Simulation summary

compound & space group & system & functional & result \\
\hline
Y4Mg2Se3S5 & R3m & - & r2SCAN & net magnetic moment μ 0.0 μB/atom \\
Ti2AcLaO6 & R32 & double counting: following, kelvin: 600 & PBEsol+DMFT at 600 K, paramagnetic & energy gap from paramagnetic DMFT 0.0 eV; effective mass enhancement from dynamical mean-field theory 2.2; Sommerfeld coefficient γ per formula unit from DMFT 27.5 mJ/(mol K²); DMFT long-time local moment along one axis in the paramagnetic state, maximum over sites 0.5 Bohr magnetons; largest DMFT instantaneous on-site magnetic moment (z component) 1.34 Bohr magnetons \\
CaNaSb & F-43m & - & r2SCAN+rVV10 & formation energy from the elements -0.9 eV atom⁻¹ \\
LiFeSiO4 & Imma & - & r2SCAN & maximum local moment m_max 3.91 Bohr magnetons; spontaneous magnetization 0.00 T; E(lowest non-FM order) − E(FM) -25 meV per magnetic atom \\
VAg2O4 & C2/m & - & HSE06 & computed minimum direct band gap 1.16 eV \\
Sc2Ca2S5 & Cmcm & - & r2SCAN+rVV10 & net magnetic moment μ 0.0 μB/atom \\
Mg2PoTe & P-6m2 & - & HSE06 & computed electronic band gap 1.2 eV \\
FeMnSe2 & I-42d & - & r2SCAN & computed electronic band gap 0.5 eV \\